First-principles data

r2SCAN run on monoclinic Co4Pd3Ni3 (space group Cm, monoclinic), Fe-on-Ni substitution (next to 5 Co, 4 Ni and 3 Pd), 1 out of 9 finished: lattice constant a = 15.94 Å, lattice constant b = 2.602 Å, lattice constant c = 6.099 Å, mean distance from the doped site to its 12 nearest neighbours = 2.579 Å, change in volume per atom = 0.370 %